Computed values

Compound; Space group; Functional; Bulk modulus [GPa]
Nb3TiSi2Sn2; P3m1; r²SCAN; 128
CaLaGaGe; Amm2, no. 38; HSE06; 54